First-principles data

TaMnO4 (I41md, tetragonal) by DFT-r2SCAN -> largest atomic moment 3.32 μB, magnetisation 0.70 T, lead of parallel spins over the best other order 10.9 meV per magnetic atom
KP (001) (P212121, orthorhombic) by r2SCAN+rVV10 -> surface energy 0.33 J/m²